Relaxed structures from a DFT study of Ge on Se's site in Zn4SeS3 (P-43m)

They can include metastable forms and reference structures, such as a clean host or a free molecule. Learned potentials proposed many of the starting structures, and made any amorphous part.

A periodic cell (GeS36Se11Zn48, charge -1, atomic moments summing to 0.6 μB), relaxed in r2SCAN:
96
Lattice="5.4591 10.9182 5.4591 5.4591 5.4591 -10.9182 -5.4591 10.9182 -5.4591" pbc="T T T"
Zn 1.416 17.61 -14.949
Zn 1.389 14.961 -12.332
Se 0.016 10.925 -10.938
S 2.73 13.632 -10.923
Se 0.004 16.384 -10.919
S 2.732 19.125 -10.914
Zn 4.068 9.468 -9.531
Zn 1.412 12.303 -9.514
Zn -1.4 14.971 -9.535
Zn 4.05 14.96 -9.53
Zn 1.406 17.78 -9.522
Zn 6.833 17.778 -9.542
Zn 4.059 20.469 -9.518
S -2.644 10.954 -8.261
S 5.481 8.176 -8.187
S 2.733 10.891 -8.191
S 0.012 13.648 -8.199
S 5.443 13.627 -8.195
S 2.731 16.372 -8.197
S 5.452 19.12 -8.204
S 2.723 21.849 -8.179
S 8.171 21.852 -8.204
S 5.434 24.584 -8.192
S 2.65 5.498 -8.109
Zn 4.064 6.878 -6.865
Zn 1.386 9.511 -6.86
Zn 6.848 9.522 -6.874
Zn 4.053 12.292 -6.864
Zn 1.394 14.977 -6.868
Zn 6.854 14.956 -6.867
Zn 9.502 17.612 -6.873
Zn 4.066 17.773 -6.878
Zn 1.388 20.439 -6.864
Zn 6.87 20.434 -6.868
Zn 4.072 23.256 -6.862
Zn -1.398 12.336 -6.845
Se 0.004 10.92 -5.452
S 2.726 13.642 -5.468
Se 0.011 16.376 -5.456
Se 5.459 16.377 -5.463
S 2.732 19.101 -5.481
S 8.189 19.099 -5.49
Se -0.017 5.462 -5.441
S 2.72 8.188 -5.447
Se 5.459 10.919 -5.448
S -2.734 13.629 -5.433
S 8.19 13.678 -5.437
Zn -1.41 9.5 -4.068
Zn 4.049 9.518 -4.065
Zn 6.872 12.338 -4.066
Zn -1.417 14.973 -4.072
Zn 4.054 14.978 -4.07
Zn 6.872 17.795 -4.07
Zn 4.086 20.426 -4.098
Zn 1.405 6.842 -4.047
Zn 1.402 12.319 -4.048
Zn 9.502 15.158 -4.03
Zn 1.396 17.797 -4.048
S 2.729 5.431 -2.725
S -0.002 8.171 -2.728
S 5.45 8.183 -2.733
S -2.651 10.888 -2.652
S 2.725 10.914 -2.721
S 5.443 13.642 -2.728
S 0.009 13.666 -2.724
S -2.717 16.39 -2.72
S 2.738 16.388 -2.736
S 0.024 19.128 -2.731
S 5.452 19.108 -2.738
Zn 1.388 4.007 -1.392
Zn -1.397 6.828 -1.397
Zn 4.056 6.833 -1.405
Zn 1.39 9.499 -1.407
Zn -1.372 12.332 -1.373
Zn 4.05 12.313 -1.387
Zn 1.404 15.008 -1.396
Zn 6.823 14.965 -1.371
Zn -1.394 17.834 -1.396
Zn 4.059 17.792 -1.386
Zn 1.426 20.61 -1.411
Se 0.004 5.437 0.003
S 2.725 8.168 -0.013
Se -0.002 10.897 -0.002
Se 5.457 10.918 0.004
S 8.179 13.646 -0.003
S 2.716 13.656 -0.003
Se -0.001 16.405 -0.001
S 2.732 19.123 -0.026
Zn 1.4 6.84 1.4
Zn 4.056 9.495 1.399
Zn 6.856 12.329 1.422
Zn 4.048 14.975 1.412
Zn 1.392 17.833 1.389
S 2.657 10.882 2.656
S 5.431 13.638 2.728
Ge 5.459 10.919 5.453

A periodic cell (GeS36Se11Zn48, charge +1, atomic moments summing to 1.8 μB), relaxed in r2SCAN:
96
Lattice="5.4591 10.9182 5.4591 5.4591 5.4591 -10.9182 -5.4591 10.9182 -5.4591" pbc="T T T"
S 0.013 13.647 -13.638
Zn 1.404 14.989 -12.294
Zn 4.063 23.207 -12.312
S 2.725 8.189 -10.903
Se 0.004 10.915 -10.914
S 2.729 13.646 -10.92
Se 0.003 16.378 -10.907
S 2.724 19.104 -10.924
Se 5.462 21.828 -10.913
Zn 4.057 9.543 -9.52
Zn 1.406 12.321 -9.513
Zn -1.404 14.976 -9.523
Zn 4.053 14.979 -9.524
Zn 1.407 17.781 -9.508
Zn 4.048 20.431 -9.527
S 2.73 5.474 -8.184
S 5.445 8.19 -8.19
S -2.72 10.933 -8.187
S 2.729 10.922 -8.187
S 0.001 13.653 -8.192
S 5.457 13.651 -8.191
S 2.728 16.376 -8.19
S 5.452 19.107 -8.191
S 2.731 21.835 -8.19
Zn 1.398 9.516 -6.867
Zn 6.86 9.525 -6.853
Zn -1.366 12.321 -6.852
Zn 4.055 12.326 -6.858
Zn 1.395 14.985 -6.861
Zn 6.833 14.979 -6.859
Zn 4.046 17.778 -6.866
Zn 1.39 20.433 -6.872
Zn 6.844 20.436 -6.874
Zn 4.067 6.858 -6.829
Zn 4.054 23.216 -6.85
Se 0.006 5.453 -5.455
S 2.728 8.192 -5.462
Se 0.012 10.918 -5.459
Se 5.461 10.924 -5.465
S 8.189 13.647 -5.469
S -2.726 13.652 -5.469
S 2.72 13.651 -5.464
Se -0.002 16.386 -5.455
Se 5.446 16.38 -5.461
S 2.721 19.109 -5.463
S -2.718 8.188 -5.449
Zn 1.408 6.862 -4.056
Zn -1.371 9.526 -4.058
Zn 4.055 9.524 -4.066
Zn 1.41 12.32 -4.053
Zn -1.388 14.989 -4.054
Zn 4.047 14.972 -4.069
Zn 1.414 17.768 -4.06
Zn 6.831 17.769 -4.058
Zn 4.056 20.424 -4.077
Zn 6.855 12.307 -4.048
Zn -3.979 12.4 -3.981
Zn 9.445 14.9 -3.976
S 0.02 2.735 -2.734
S -2.728 5.457 -2.728
S 2.737 5.466 -2.732
S 0.002 8.185 -2.73
S 5.455 8.193 -2.739
S -2.721 10.915 -2.725
S 2.729 10.918 -2.731
S -0.003 13.645 -2.734
S 5.455 13.649 -2.737
S 2.73 16.374 -2.727
S -0.011 19.105 -2.728
S 5.449 19.109 -2.73
Zn 1.485 20.359 -1.476
Zn 1.408 4.089 -1.399
Zn -1.396 6.861 -1.398
Zn 4.064 6.869 -1.402
Zn 1.396 9.52 -1.407
Zn -1.378 12.326 -1.379
Zn 4.054 12.318 -1.408
Zn 1.391 14.973 -1.408
Zn 6.843 14.965 -1.404
Zn 4.072 17.756 -1.406
Se 0.005 5.466 0.004
S 2.729 8.192 -0.001
Se 0.007 10.915 0.006
Se 5.46 10.921 -0.009
S 2.726 13.648 -0.006
S 8.189 13.649 -0.01
Ge 0.003 21.829 0.002
Zn 1.409 6.866 1.408
Zn 4.059 9.521 1.376
Zn 1.395 12.328 1.396
Zn 6.863 12.311 1.375
Zn 4.045 14.977 1.385
Zn 1.401 17.759 1.399
S 2.729 5.457 2.73
S 2.731 10.911 2.733
Zn 3.985 12.406 3.98

A periodic cell (GeS36Se11Zn48, charge +3, atomic moments summing to 0.6 μB), relaxed in r2SCAN:
96
Lattice="5.4591 10.9182 5.4591 5.4591 5.4591 -10.9182 -5.4591 10.9182 -5.4591" pbc="T T T"
S -0.019 13.68 -13.661
Zn 4.06 12.335 -12.28
Zn 1.373 14.95 -12.283
Zn 4.086 23.242 -12.267
Se 0.009 10.918 -10.884
Se 5.465 10.909 -10.901
S -2.71 13.608 -10.883
S 2.737 13.653 -10.904
Se 0.015 16.351 -10.875
S 2.757 19.037 -10.915
Se 5.46 21.802 -10.908
S 2.933 7.865 -10.748
Ge 4.759 6.421 -10.148
Zn 4.074 9.586 -9.495
Zn 1.436 12.327 -9.505
Zn 6.867 12.328 -9.505
Zn -1.384 14.949 -9.482
Zn 4.071 14.978 -9.497
Zn 1.399 17.754 -9.477
Zn 4.051 20.405 -9.523
Zn 6.815 23.241 -9.535
S 5.349 7.909 -8.317
S -0.03 8.199 -8.162
S -2.723 10.943 -8.158
S 2.728 10.883 -8.176
S 0.036 13.633 -8.18
S 5.471 13.638 -8.183
S 2.742 16.361 -8.177
S 5.449 19.045 -8.202
S 0.019 19.096 -8.178
S 2.746 21.818 -8.193
Zn 6.609 20.655 -7.124
Zn -1.311 12.296 -6.853
Zn 4.066 12.311 -6.879
Zn 1.412 20.426 -6.862
Zn 4.047 23.222 -6.86
Zn 1.397 9.491 -6.835
Zn 6.825 14.95 -6.824
Zn 1.437 14.957 -6.838
Zn 4.025 17.753 -6.832
Zn 3.952 6.747 -6.699
Zn 7.111 9.692 -6.661
Se 5.461 10.9 -5.473
S 2.749 13.614 -5.457
S -2.634 13.711 -5.505
Se 5.427 16.347 -5.454
Se 0.046 16.388 -5.465
Se -0.01 5.473 -5.427
S -2.732 8.194 -5.425
S 2.728 8.202 -5.418
Se 0.026 10.901 -5.435
S 8.216 13.688 -5.432
S 2.728 19.109 -5.446
Zn -1.335 9.496 -4.051
Zn 1.422 17.761 -4.051
Zn 4.048 20.419 -4.068
Zn 1.414 6.847 -4.028
Zn 4.087 9.503 -4.022
Zn 1.434 12.3 -4.049
Zn 6.87 12.31 -4.044
Zn 4.038 14.945 -4.046
Zn -1.294 15.017 -4.041
Zn -3.618 12.523 -3.902
Zn 9.355 14.977 -3.88
Zn 6.713 17.651 -3.931
S 0.05 2.782 -2.784
S -2.721 5.486 -2.737
S 2.752 5.452 -2.721
S 0.004 8.157 -2.708
S -2.7 10.861 -2.711
S 2.734 10.887 -2.723
S 0.022 13.627 -2.727
S 5.431 13.597 -2.73
S -2.682 16.394 -2.738
S 2.726 16.36 -2.715
S -0.011 19.11 -2.71
S 8.028 16.318 -2.549
Zn 1.646 20.198 -1.626
Zn 1.414 4.105 -1.393
Zn 4.084 6.849 -1.394
Zn 1.423 9.48 -1.405
Zn -1.326 12.287 -1.391
Zn 4.05 12.272 -1.399
Zn 1.406 14.953 -1.396
Zn 4.05 17.74 -1.39
Zn 6.738 14.837 -1.283
S 2.742 8.156 0.006
Se 0.021 10.871 -0.001
Se 5.468 10.899 -0.006
S 2.736 13.626 0.002
Zn 1.401 12.291 1.35
Zn 4.08 9.492 1.351
Zn 6.864 12.276 1.368
Zn 4.024 15.003 1.353
S 2.72 10.854 2.708
Zn 3.886 12.52 3.639

A periodic cell (GeS18Se5Zn24, charge +2, atomic moments summing to 1.2 μB), relaxed in r2SCAN:
48
Lattice="-5.4591 -5.4591 5.4591 -5.4591 5.4591 5.4591 -5.4591 0 -10.9182" pbc="T T T"
Zn -7 -1.509 -9.328
S -8.213 0.03 -8.147
Zn -6.846 1.383 -6.806
S -8.204 -2.726 -5.473
Se -10.924 0.038 -5.439
Se -5.452 0.005 -5.431
S -8.174 2.742 -5.429
Zn -6.865 -1.362 -4.037
Zn -9.517 1.407 -4.042
Zn -9.248 -3.784 -3.769
S -10.955 -2.732 -2.724
S -5.488 -2.725 -2.731
S -13.633 0.04 -2.73
S -8.207 0.011 -2.718
S -2.747 -0.013 -2.711
S -10.909 2.741 -2.706
Zn -14.799 -1.506 -1.513
Zn -6.848 -4.043 -1.368
Zn -9.524 -1.366 -1.372
Zn -4.14 -1.383 -1.395
Zn -12.291 1.395 -1.366
Zn -6.872 1.413 -1.399
Zn -9.528 4.07 -1.354
S -8.203 -2.723 0.001
Se -10.914 0.017 0.02
Se -5.476 0.03 0.022
S -8.194 2.737 0.007
Zn -9.549 -4.011 1.403
Zn -12.279 -1.385 1.41
Zn -6.892 -1.368 1.381
Zn -9.518 1.422 1.416
Zn -4.07 1.405 1.401
Zn -6.881 4.084 1.364
S -5.454 -2.696 2.726
S -13.653 -0.017 2.742
S -8.194 0.013 2.734
S -10.924 -2.716 2.753
S -5.495 2.769 2.754
Zn -7.007 -3.875 3.931
Zn -9.54 -1.361 4.047
Zn -4.105 -1.37 4.1
Zn -6.876 1.379 4.065
Ge -5.826 5.121 5.111
S -8.194 2.767 5.443
S -8.21 -2.696 5.487
Se -10.911 0.018 5.474
Zn -6.846 -1.367 6.842
Zn -9.541 1.408 6.87

A periodic cell (GeS18Se5Zn24, charge +2, atomic moments summing to 1.2 μB), relaxed in r2SCAN:
48
Lattice="-5.4591 -5.4591 5.4591 -5.4591 5.4591 5.4591 -5.4591 0 -10.9182" pbc="T T T"
Zn -6.955 -1.469 -9.154
S -8.246 0.061 -8.116
Zn -6.849 1.423 -6.808
S -8.208 -2.725 -5.476
Se -5.465 0.016 -5.456
S -8.197 2.767 -5.439
Zn -6.852 -1.365 -4.052
Zn -9.509 1.404 -4.055
Zn -9.255 -3.791 -3.775
S -2.756 0.012 -2.81
S -10.95 -2.717 -2.731
S -5.469 -2.721 -2.745
S -8.195 0.011 -2.737
S -10.888 2.699 -2.654
Zn -4.105 -1.354 -1.46
Zn -6.829 -4.046 -1.383
Zn -9.515 -1.357 -1.385
Zn -6.864 1.412 -1.414
Zn -12.306 1.358 -1.341
Zn -9.512 4.075 -1.344
S -8.18 -2.711 -0.025
Se -10.894 0.012 0.029
Se -5.464 0.002 -0.023
S -8.171 2.742 -0.008
Zn -4.052 1.381 1.327
Zn -6.845 4.103 1.322
Zn -9.556 -3.981 1.352
Zn -12.285 -1.38 1.404
Zn -6.871 -1.37 1.372
Zn -9.498 1.435 1.406
S -10.919 -2.709 2.74
S -5.443 -2.711 2.72
S -13.646 -0.014 2.743
S -8.175 0.017 2.717
S -5.462 2.737 2.657
Zn -6.997 -3.936 3.902
Zn -9.51 -1.37 4.029
Zn -6.828 1.385 4.004
Zn -4.123 -1.374 4.109
Ge -5.969 4.969 5.142
S -8.051 2.888 5.384
S -8.176 -2.712 5.451
Se -10.85 0.049 5.451
Se -5.479 0.047 5.477
Zn -6.854 -1.367 6.838
Zn -9.49 1.455 6.849
S -8.189 0.038 8.183
Zn -9.403 -1.515 9.38

A periodic cell (GeS18Se5Zn24, charge +2, atomic moments summing to 1.2 μB), relaxed in r2SCAN:
48
Lattice="-5.4591 -5.4591 5.4591 -5.4591 5.4591 5.4591 -5.4591 0 -10.9182" pbc="T T T"
Zn -6.907 1.382 -6.81
S -8.187 -2.703 -5.482
Se -5.491 0 -5.457
S -8.234 2.744 -5.423
Ge -11.328 -5.016 -5.022
Zn -6.863 -1.38 -4.031
Zn -9.567 1.378 -4.044
Zn -9.313 -3.952 -3.94
S -11.002 -2.779 -2.777
S -5.486 -2.736 -2.732
S -8.232 -0.007 -2.739
S -2.788 -0.004 -2.734
S -10.944 2.736 -2.723
S -5.505 2.715 -2.725
Zn -6.858 -4.042 -1.377
Zn -9.52 -1.415 -1.407
Zn -4.128 -1.388 -1.396
Zn -12.316 1.391 -1.376
Zn -6.921 1.406 -1.4
Zn -9.55 4.063 -1.376
S -8.226 -2.748 -0.006
Se -10.935 -0.026 -0.022
Se -5.527 -0.003 -0.004
S -8.235 2.728 0.003
Zn -9.574 -4.04 1.392
Zn -12.308 -1.388 1.412
Zn -6.933 -1.384 1.386
Zn -9.553 1.396 1.397
Zn -4.179 1.396 1.401
Zn -6.928 4.082 1.37
Zn -1.584 -1.527 1.547
S -5.503 -2.717 2.722
S -8.233 0 2.735
S -13.642 -0.023 2.761
S -2.818 0.032 2.759
S -5.553 2.755 2.754
Zn -3.833 3.798 3.794
Zn -7.045 -3.929 3.921
Zn -9.583 -1.388 4.024
Zn -4.143 -1.416 4.094
Zn -6.933 1.381 4.08
S -8.267 -2.718 5.498
Se -10.947 -0.013 5.466
Se -5.505 0.015 5.461
S -8.247 2.735 5.463
Zn -6.903 -1.358 6.839
Zn -9.593 1.4 6.847
S -8.231 0.036 8.198

A periodic cell (GeS36Se11Zn48, charge +4), relaxed in r2SCAN:
96
Lattice="5.4591 10.9182 5.4591 5.4591 5.4591 -10.9182 -5.4591 10.9182 -5.4591" pbc="T T T"
S 0.096 13.733 -13.771
S 2.769 10.873 -13.602
Zn 1.405 14.94 -12.104
S 2.744 8.178 -10.893
Se 0.029 10.936 -10.937
S 2.766 13.606 -10.884
Se -0.009 16.369 -10.88
S 2.688 19.106 -10.91
Zn 4.069 9.557 -9.531
Zn 1.409 12.311 -9.485
Zn -1.387 14.962 -9.477
Zn 4.052 14.971 -9.467
Zn 1.4 17.758 -9.473
Zn 4.052 20.401 -9.49
S 2.703 5.491 -8.165
S 0.007 8.22 -8.208
S 5.429 8.194 -8.171
S -2.704 10.947 -8.209
S 2.731 10.903 -8.2
S 0 13.624 -8.184
S 5.461 13.635 -8.191
S 8.189 16.333 -8.181
S 2.718 16.36 -8.179
S 5.46 19.076 -8.19
S 2.691 21.822 -8.232
Zn 9.258 18.008 -7.113
Zn 1.448 9.503 -6.861
Zn 4.042 12.321 -6.882
Zn 1.39 14.962 -6.855
Zn 6.793 14.986 -6.861
Zn 4.036 17.763 -6.867
Zn 1.367 20.407 -6.879
Zn 6.84 20.402 -6.867
Zn 4.077 6.836 -6.816
Zn 6.857 9.565 -6.842
Zn -1.349 12.298 -6.846
Zn 3.797 23.01 -6.656
S 2.736 8.16 -5.469
Se 0.046 10.907 -5.474
Se 5.423 10.915 -5.48
S 2.724 13.636 -5.473
S 8.153 13.613 -5.507
S -2.699 13.658 -5.491
Se -0.01 16.382 -5.49
Se 5.437 16.379 -5.454
S 2.721 19.114 -5.474
S 2.704 2.761 -5.449
Se -0.013 5.472 -5.424
S -2.789 8.221 -5.394
Ge -4.402 9.817 -4.44
Zn 1.444 6.846 -4.052
Zn -1.175 9.472 -4.066
Zn 4.059 9.497 -4.076
Zn 1.456 12.292 -4.064
Zn 6.775 12.297 -4.074
Zn -1.375 15.03 -4.063
Zn 4.041 14.955 -4.086
Zn 1.399 17.753 -4.122
Zn 6.823 17.774 -4.094
Zn 4.073 20.43 -4.122
Zn -3.793 12.709 -3.8
Zn 9.095 14.705 -3.808
S -2.864 10.764 -2.876
S 0.015 13.645 -2.778
S 2.703 16.369 -2.754
S -0.042 19.077 -2.754
S 0.02 2.72 -2.709
S 2.731 5.439 -2.731
S 0.043 8.146 -2.694
S 5.444 8.174 -2.743
S 2.744 10.895 -2.74
S 5.44 13.654 -2.736
Zn 1.642 20.178 -1.786
Zn 4.226 17.609 -1.594
Zn 1.398 4.098 -1.391
Zn -1.369 6.841 -1.374
Zn 4.043 6.861 -1.417
Zn 1.454 9.511 -1.402
Zn 4.046 12.304 -1.42
Zn 1.429 14.939 -1.418
Zn 6.79 14.977 -1.389
Zn -1.398 17.721 -1.398
Zn -1.148 12.573 -1.155
Se 0.022 5.455 0.018
S 2.733 8.175 0.005
Se -0.01 10.857 -0.008
Se 5.462 10.919 -0.023
S 2.725 13.619 0.003
Se -0.02 16.307 -0.024
Zn 4.057 9.527 1.341
Zn 1.409 6.867 1.408
Zn 1.383 12.277 1.384
Zn 6.816 12.311 1.374
Zn 4.05 14.946 1.383
Zn 1.414 17.528 1.396
S 2.725 5.451 2.724

A periodic cell (GeS36Se11Zn48, charge +3, atomic moments summing to 0.6 μB), relaxed in r2SCAN:
96
Lattice="5.4591 10.9182 5.4591 5.4591 5.4591 -10.9182 -5.4591 10.9182 -5.4591" pbc="T T T"
S 2.759 16.324 -13.61
Zn 4.036 12.324 -12.313
Zn 1.355 14.954 -12.279
Zn 4.082 23.249 -12.275
Se -0.002 10.911 -10.906
Se 5.441 10.92 -10.908
S 2.712 13.639 -10.918
Se 5.464 16.334 -10.909
Se -0.009 16.369 -10.892
S 2.756 19.057 -10.897
Se 5.44 21.811 -10.903
Ge 4.576 6.398 -10.289
Zn 3.974 9.606 -9.576
Zn 1.405 12.32 -9.51
Zn 6.83 12.351 -9.512
Zn -1.42 14.958 -9.507
Zn 4.027 14.977 -9.52
Zn 1.369 17.776 -9.482
Zn 4.071 20.417 -9.475
Zn 6.796 23.224 -9.503
S 5.23 7.803 -8.516
S 2.704 10.894 -8.175
S -2.75 10.951 -8.164
S -0.003 13.638 -8.199
S 5.437 13.654 -8.188
S 8.167 16.338 -8.195
S 2.709 16.371 -8.192
S 5.438 19.047 -8.175
S 2.715 21.827 -8.197
S 8.16 21.837 -8.174
S 5.418 24.62 -8.212
Zn 6.735 20.491 -6.967
Zn -1.331 12.298 -6.856
Zn 4.036 12.33 -6.881
Zn 1.394 14.963 -6.871
Zn 1.384 20.429 -6.866
Zn 4.041 23.223 -6.879
Zn 1.377 9.497 -6.842
Zn 6.81 14.956 -6.829
Zn 4.002 17.754 -6.832
Zn 3.92 6.719 -6.743
Zn 7.193 9.803 -6.567
Se 5.42 10.9 -5.475
S 2.712 13.631 -5.467
S -2.678 13.688 -5.5
Se 5.399 16.344 -5.457
Se 0.01 16.385 -5.479
S 2.733 24.537 -5.456
Se -0.039 5.484 -5.435
S -2.769 8.199 -5.411
S 2.715 8.189 -5.449
Se 0.013 10.911 -5.44
S 8.178 13.665 -5.443
S 8.187 18.921 -5.389
S 2.703 19.114 -5.445
Zn -1.351 9.505 -4.061
Zn -1.327 15.005 -4.061
Zn 1.394 17.752 -4.065
Zn 4.031 20.441 -4.075
Zn 1.397 6.853 -4.041
Zn 4.044 9.49 -4.034
Zn 1.418 12.311 -4.049
Zn 6.819 12.304 -4.043
Zn 4.013 14.949 -4.044
Zn 6.657 17.696 -3.958
Zn 9.309 14.953 -3.9
Zn -3.612 12.554 -3.827
S 0.052 2.81 -2.808
S -2.696 16.412 -2.756
S 2.729 5.457 -2.729
S -0.012 8.164 -2.722
S 5.445 8.186 -2.722
S 2.712 10.891 -2.729
S 0 13.636 -2.732
S 5.399 13.601 -2.725
S 2.702 16.369 -2.716
S -0.031 19.117 -2.725
S 5.387 19.132 -2.695
S 7.979 16.325 -2.595
Zn 1.632 20.19 -1.639
Zn 1.398 4.113 -1.391
Zn 4.049 6.855 -1.399
Zn 1.392 9.494 -1.412
Zn -1.329 12.299 -1.377
Zn 4.012 12.284 -1.39
Zn 1.383 14.964 -1.396
Zn 4.014 17.756 -1.382
Zn 6.709 14.854 -1.293
S 2.716 8.172 0.001
Se 5.447 10.91 -0.01
S 2.706 13.638 0.006
Zn 4.048 9.514 1.351
Zn 1.37 12.306 1.368
Zn 6.857 12.293 1.35
Zn 3.998 15.017 1.359
Zn 3.977 12.477 3.665

A periodic cell (GeS18Se5Zn24, charge +4), relaxed in HSE06:
48
Lattice="-5.4591 -5.4591 5.4591 -5.4591 5.4591 5.4591 -5.4591 0 -10.9182" pbc="T T T"
Zn -9.608 -1.536 -6.734
Zn -6.87 1.363 -6.681
S -8.088 -2.736 -5.512
Se -10.864 0.041 -5.504
Se -5.407 -0.03 -5.48
S -8.196 2.758 -5.433
Zn -6.747 -1.41 -4.054
Zn -9.488 1.378 -4.053
Zn -9.062 -3.823 -3.807
S -11.05 -2.939 -2.937
S -2.738 -0.062 -2.779
S -8.128 -0.017 -2.799
S -5.429 2.676 -2.769
S -13.622 0.033 -2.717
S -10.848 2.721 -2.733
Zn -4.084 -1.412 -1.43
Zn -12.201 1.352 -1.402
Zn -6.846 1.411 -1.437
Zn -9.461 4.055 -1.385
Zn -9.163 -1.189 -1.165
Se -5.478 -0.03 -0.058
S -8.101 -2.818 -0.007
Se -10.872 -0.046 -0.016
S -8.168 2.695 -0.034
Ge -1.119 0.996 1.016
Zn -6.873 4.034 1.328
Zn -9.512 -4.081 1.354
Zn -12.24 -1.424 1.385
Zn -6.819 -1.414 1.358
Zn -9.477 1.391 1.373
Zn -4.29 1.39 1.387
S -2.692 0.052 2.65
S -5.387 -2.75 2.689
S -13.565 -0.057 2.738
S -8.124 -0.022 2.688
S -10.871 2.684 2.708
S -5.501 2.768 2.756
Zn -7.1 -3.844 3.649
Zn -9.627 -1.282 3.847
Zn -6.868 1.372 4.038
Zn -12.201 1.352 4.059
S -8.204 2.703 5.408
S -8.105 -2.835 5.531
Se -10.862 -0.074 5.463
Zn -6.834 -1.23 6.812
Zn -9.503 1.342 6.796
Zn -7.078 3.673 7.074
Zn -9.271 -1.628 9.272

A periodic cell (GeS18Se5Zn24, charge +3, net moment 1 μB), relaxed in HSE06:
48
Lattice="-5.4591 -5.4591 5.4591 -5.4591 5.4591 5.4591 -5.4591 0 -10.9182" pbc="T T T"
Zn -7.018 -1.403 -9.35
Zn -9.619 -1.488 -6.73
Zn -6.954 1.288 -6.733
S -8.085 -2.71 -5.494
Se -5.422 -0.026 -5.481
S -8.22 2.739 -5.43
Ge -11.642 -4.466 -4.678
Zn -6.754 -1.399 -4.043
Zn -12.318 -1.335 -4.022
Zn -9.556 1.391 -4.05
Zn -9.061 -3.88 -3.87
S -11.021 -2.999 -2.862
S -2.732 -0.071 -2.794
S -8.157 -0.006 -2.801
S -5.434 2.678 -2.781
S -10.914 2.783 -2.772
S -13.652 0.019 -2.701
Zn -4.065 -1.426 -1.407
Zn -12.23 1.405 -1.433
Zn -6.859 1.401 -1.437
Zn -9.505 4.035 -1.403
Zn -9.259 -1.269 -1.263
Se -10.889 -0.038 -0.051
Se -5.46 -0.003 -0.066
S -8.118 -2.8 -0.02
S -8.169 2.708 -0.044
Zn -9.506 -4.087 1.341
Zn -6.82 -1.389 1.329
Zn -6.852 4.02 1.326
Zn -12.262 -1.428 1.355
Zn -9.484 1.393 1.353
Zn -4.188 1.276 1.484
S -5.398 -2.719 2.654
S -8.118 0.008 2.684
S -10.867 2.681 2.718
S -5.499 2.732 2.743
S -13.56 -0.071 2.751
S -2.889 -0.049 2.887
Zn -7.04 -3.874 3.621
Zn -9.683 -1.213 3.777
Zn -3.851 3.829 3.832
Zn -12.207 1.353 4.071
Zn -6.868 1.396 4.096
Se -10.83 -0.051 5.484
Se -5.495 -0.006 5.495
S -8.142 2.79 5.46
S -7.984 -3.037 5.614
Zn -9.447 1.409 6.799

A periodic cell (GeS18Se5Zn24, charge +2, net moment 2 μB), relaxed in HSE06:
48
Lattice="-5.4591 -5.4591 5.4591 -5.4591 5.4591 5.4591 -5.4591 0 -10.9182" pbc="T T T"
Zn -6.915 1.281 -6.866
S -8.059 -2.676 -5.533
Se -5.403 0.028 -5.5
S -8.168 2.712 -5.475
Ge -11.283 -4.843 -4.844
Zn -6.742 -1.367 -4.077
Zn -9.531 1.39 -4.082
Zn -9.013 -4.002 -3.997
S -11.108 -3.163 -3.164
S -8.127 0.022 -2.799
S -10.875 2.763 -2.77
S -13.621 0.015 -2.725
S -2.74 -0.019 -2.727
S -5.442 2.711 -2.749
Zn -14.755 -1.608 -1.619
Zn -12.224 1.401 -1.451
Zn -4.063 -1.396 -1.381
Zn -6.832 1.427 -1.404
Zn -9.487 4.052 -1.392
Zn -9.171 -1.163 -1.18
S -8.129 -2.773 0.013
Se -10.895 -0.019 -0.034
Se -5.497 -0.028 -0.01
S -8.171 2.731 -0.009
Zn -9.507 -4.06 1.405
Zn -12.245 -1.452 1.367
Zn -6.84 -1.407 1.441
Zn -9.49 1.407 1.39
Zn -4.171 1.391 1.4
Zn -6.872 4.078 1.382
Zn -1.555 -1.478 1.544
S -8.186 0.006 2.726
S -10.875 2.733 2.716
S -5.473 -2.774 2.761
S -13.505 -0.074 2.774
S -2.885 -0.028 2.771
S -5.51 2.758 2.776
Zn -7.042 -3.942 3.98
Zn -9.576 -1.349 4.001
Zn -4.146 -1.448 4.118
Zn -12.218 1.414 4.073
Zn -6.886 1.379 4.09
S -8.342 -2.705 5.447
Se -10.906 -0.004 5.481
Se -5.489 -0.007 5.487
S -8.192 2.732 5.48
Zn -6.944 -1.407 6.764
Zn -9.533 1.394 6.859

A periodic cell (GeS18Se5Zn24, charge +1, net moment 3 μB), relaxed in HSE06:
48
Lattice="-5.4591 -5.4591 5.4591 -5.4591 5.4591 5.4591 -5.4591 0 -10.9182" pbc="T T T"
Zn -6.842 1.396 -6.848
S -8.179 -2.718 -5.481
Se -5.458 0 -5.462
S -8.181 2.728 -5.446
Zn -12.303 -1.386 -4.072
Zn -6.844 -1.39 -4.052
Zn -9.513 1.385 -4.061
Zn -9.409 -3.955 -3.961
S -10.924 -2.72 -2.728
S -8.185 -0.002 -2.736
S -2.738 -0.011 -2.737
S -10.9 2.732 -2.732
S -5.461 2.726 -2.729
Zn -6.845 -4.049 -1.394
Zn -9.502 -1.386 -1.39
Zn -4.086 -1.391 -1.4
Zn -12.297 1.394 -1.393
Zn -6.863 1.402 -1.402
Zn -9.512 4.066 -1.383
S -8.188 -2.736 -0.003
Se -10.909 0.004 -0.004
Se -5.468 0.004 0
S -8.189 2.729 -0.002
Zn -9.532 -4.049 1.39
Zn -12.291 -1.391 1.397
Zn -6.875 -1.387 1.387
Zn -9.514 1.402 1.399
Zn -4.078 1.394 1.387
Zn -6.865 4.065 1.38
Zn -1.505 -1.5 1.501
S -5.451 -2.721 2.724
S -13.638 -0.011 2.732
S -8.191 -0.003 2.732
S -2.734 0.021 2.735
S -10.915 2.727 2.725
S -5.476 2.731 2.726
Zn -6.968 -3.955 3.956
Zn -9.534 -1.389 4.048
Zn -4.072 -1.387 4.067
Zn -6.864 1.385 4.056
S -8.194 2.729 5.441
Ge -5.459 -5.455 5.457
S -8.197 -2.717 5.474
Se -10.919 0 5.458
Se -5.458 0.009 5.455
Zn -9.535 1.396 6.843
S -8.183 0.022 8.178
Zn -9.412 -1.501 9.412
